First-principles data

With DFT (PBEsol), we obtain for Ta5Cr in C2/m (-1% uniaxial strain along [001]) a DOS within ~0.2 eV of EF of 1.210 states/eV per atom, a strain-induced change in total energy of 1.000 meV/atom and a tension-positive uniaxial stress of -1.923 GPa. With DFT-LDA, we obtain for MgZnIn in F4̄3m, #216 a DOS within ~0.2 eV of EF of 0.324 states/eV per atom, a mean Fermi velocity ⟨vF⟩ of 10.90 10⁵ m/s, a GH of 30.48 GPa, an E_VRH of 77.83 GPa, a C11 of 92.54 GPa and a C12 of 40.84 GPa. With DFT (r2SCAN), we obtain for AgV₄GaC₂ in P6̄m2, #187 a DOS within ~0.2 eV of EF of 0.527 states/eV per atom. With DFT (PBEsol), we obtain for Y4AsBiSb2 in Cmmm (-2.4% biaxial strain in the (001) plane) a DOS within ~0.2 eV of EF of 0.163 states/eV per atom, a strain-induced change in total energy of 13.71 meV/atom and a mean in-plane stress σ∥ (positive = tensile) of -3.420 GPa.